| crystal | case | theory | remark | result |
|---|---|---|---|---|
| Cu_Ta in a-Ru37Ta37N26 | mean across local environments, one per site | r2SCAN meta-GGA | not checked against measurements; a learned potential made the glass; some hops don't start from their lowest state; some hops differ from the host atom's; only 2 sites gave a value; sites were chosen for an easy hop of the host's atom | Eb(solute–V_Ta), neighbouring pair, positive for attraction -0.49 eV; vacancy-hop activation energy relative to Ta self-diffusion (migration barrier difference minus binding energy) -0.69 eV |
| B_Ta in a-Ru50Ta50 | mean across local environments, one per site | RPBE on r²SCAN geometries | not checked against measurements; a learned potential made the glass; some hops differ from the host atom's; only 1 site gave a value; sites were chosen for an easy hop of the host's atom | Eb(solute–V_Ta), neighbouring pair, positive for attraction 0.35 eV |